We ran a mean-field microkinetic model on rev-vdW-DF2 (worse than guessing on published processes) on Ir thermal ALD on Ir(100) with Ir(acac)(CO)₂ as the precursor and H₂O as the co-reactant (doses: 10 Pa for 2 s then 100 Pa for 10 s, with 5 s purges, acac: acetylacetonate) (remark: this model missed its lab check; the model has no sink for the precursor's carbon, so any that stays limits growth; self-limited growth) and found that its net Ir GPC at 200 °C is 2.7 atoms/nm², its net Ir GPC at 300 °C is 2.5 atoms/nm² and its net Ir GPC at 400 °C is 2.5 atoms/nm².